Computed values

crystal, case, method, bond distance between the scandium centre and the carboxyl O donor atom [Å], d_min(Sc–OH2) [Å], longest Sc–water bond distance [Å]
aqueous [Sc(C2O4)(H2O)5]⁺, "capped trigonal prismatic, singlet, ligand bound by 2 carboxyl O; ligand, in any protonation state: oxalate", B3LYP-D4/C-PCM with no outer waters, 2.113, 2.176, 2.271